DFT results

TASK predicts that an In dangling bond (backed by two P and one O) near the interface of Al2O3 on In-terminated InP(001) (0.4 Å into the InP from interface 1, the upper cation-terminated (001) face of InP against Al2O3) (remark: one site in one model; includes a wider rearrangement of the stack; the same calculation in HSE06 failed its lab check on Si and SiC) has a spacing of the (q/q−1) and (q+1/q) charge transition levels, U_eff = ε(q/q−1) − ε(q+1/q), at q = 0 of 0.36 eV.
HSE06 gives near-interface O interstitial in the o-HfO₂(100)/a-SiO₂ stack (1.3 Å into the amorphous SiO2 from interface 1, bonded to 1 O + 1 Si at charge 0, bonded to 1 Hf + 1 Si at charge -2) (remark: one site in one model; this method missed its lab check) a spacing of the (q/q−1) and (q+1/q) charge transition levels, U_eff = ε(q/q−1) − ε(q+1/q), at q = -1 of -1.27 eV.
r2SCAN predicts that interstitial hydrogen near the interfaces of a HfO₂/SiO₂ bilayer dielectric on Si(110) (2.7 Å into the amorphous SiO2 from interface 4, the lower (110) face of Si against SiO2, bonded to 1 O at charge +1, bonded to 1 H at charge -1) (remark: one site in one model; the defect moves or rebonds away from this site; its depth differs with its charge; the same calculation in HSE06 missed its lab check) has a spacing of the (q/q−1) and (q+1/q) charge transition levels, U_eff = ε(q/q−1) − ε(q+1/q), at q = 0 of 0.13 eV.
HISS predicts that interstitial O in amorphous In-Ga-Zn oxide (In:Ga:Zn = 1:1:4) (at a site where it rests at charge 0 as a peroxide ion, with O bonded to Zn at 1.94 Å, Zn at 2.02 Å, Zn at 2.26 Å, and O bonded to In at 2.11 Å, In at 2.19 Å) (remark: a learned potential made the glass; not checked against measurements, and a related check on crystals missed; a single hole may be bound too weakly; one site in one model) has a correlation energy U including structural relaxation of -2.47 eV.
r2SCAN predicts that a-InGaZnO (In:Ga:Zn = 2:1:1) with one O atom replaced by N (fourfold O site in the pristine host, with Zn at 1.97 Å and In at 2.16, 2.18 and 2.26 Å) (remark: a learned potential made the glass; not checked against measurements, and a related check on crystals missed; a single hole may be bound too weakly; one site in one model) has a correlation energy U including structural relaxation of 0.38 eV.
HSE06 predicts that the •Si≡O3 defect near the SiO₂/Si(110) interface (4.3 Å deep in a-SiO₂, measured from interface 2) (remark: one site in one model; this method missed its lab check) has a spacing of the (q/q−1) and (q+1/q) charge transition levels, U_eff = ε(q/q−1) − ε(q+1/q), at q = 0 of 1.16 eV.
HSE06 predicts that a Si monovacancy near the interface between HfO₂ and Si(001) (in Si, 1.7 Å from interface 1 (upper Si(001) face in contact with HfO₂), site coordinated by 4 Si) (remark: one site in one model; includes a wider rearrangement of the stack; not converged with the cell's size; this method missed its lab check) has a spacing of the (q/q−1) and (q+1/q) charge transition levels, U_eff = ε(q/q−1) − ε(q+1/q), at q = +1 of 1.27 eV and a spacing of the (q/q−1) and (q+1/q) charge transition levels, U_eff = ε(q/q−1) − ε(q+1/q), at q = 0 of -0.66 eV.
HSE06 (relaxed in HSE06) predicts that O interstitial defect in a low-density amorphous InGaZnO₄ network (5.24 g cm⁻³) (mean across sites) (remark: a learned potential made the glass; not checked against measurements, and a related check on crystals missed) has a correlation energy U including structural relaxation of -0.84 eV.